Computed values

Calculations on the reaction SiH3Me → SiH2Me* + H* (SiH3Me = methylsilane) on Si0.5Ge0.5(100)-2×1 surface with one chlorine atom bonded to each end of every dimer (1.22 nm² cell) with r2SCAN+rVV10 (remark: one random arrangement of the alloy) yield a length of the new Si-Si bond in the product of 2.36 Å and a H–Ge bond length of the newly formed bond in the product of 1.56 Å.
With r2SCAN+rVV10, we obtain for the reaction SiH2Cl2(g) → SiH2Cl* + Cl* (dissociative adsorption; the two halves go to the two atoms of one dimer) at whichever two nearby dimer atoms give the lowest path (bare Si and bare Si) on clean Si(001)-2×1, strained by +1.5% in its plane (2.44 nm² cell) a d_Si-Si (new bond, final state) of 2.33 Å and a length of the newly formed Cl-Si bond in the product of 2.08 Å.